[transition-state theory on rev-vdW-DF2//r2SCAN+rVV10] amorphous SiO2 with 4.1 OH per nm², reaction O-H* + Ru(tmm)(CO)3 → O-Ru(CO)3(tmm·H)* (Ru(tmm)(CO)3 = tricarbonyl(trimethylenemethane)ruthenium) at a full inhibitor layer of butyltrihydroxysilane (bound by Si(nBu)(OH)3 + H* → SiC4H11O2* + H2O; 2.8 per nm²), less one molecule per cell,, 1.45 nm² cell, gas at 10 Pa (remark: not checked against measurements; one patch of a glass that a learned potential made; the slab has a lower form; with estimated vibrations): Arrhenius activation energy for reaction from the adsorbed state (250 °C) = 0.86 eV, log10(k/s⁻¹) from the adsorbed state at 250 °C = 3.7, log10 kr (reverse reaction, kr in s⁻¹) at 250 °C = 6.0, log10 of the gross forward rate per site in s⁻¹ at 250 °C, not corrected for the reverse reaction = -5.5